Formula, Symmetry, Case, Method, Remark, Result
Ga₃SeS₂, #8, -, TM, doubtful, electron effective mass 0.20 m_e
SrZn₂InGa, #44, "(100)-oriented surface, 8.7 Å film", HSE06, doubtful: it includes the strain energy of another functional's geometry, surface energy 0.8 J/m2